At the r2SCAN+D3(BJ) level, Nb2W2S7Se [P3m1] (+1.8% shear strain between [1-100] and [0001]) shows a density of states within about 0.4 eV of the Fermi level of 0.359 states/eV per atom, an energy relative to the unstrained cell of 0.233 meV/atom and a shear stress of 0.214 GPa.
At the HSE06 level, Ni5Al3 [#156] (treated as non-magnetic) shows a density of states within about 0.4 eV of the Fermi level of 0.563 states/eV per atom.
At the r2SCAN level, Sr2YScPd4Zn4 [#12] shows a density of states within about 0.4 eV of the Fermi level of 0.578 states/eV per atom.
At the HLE17 level, In2AlSb3 [Cmcm] (remark: doubtful: the cells may differ in a second way, such as a distortion that only some of them made, so their differences needn't come from the stated change) shows a density of states within about 0.4 eV of the Fermi level of 0.438 states/eV per atom.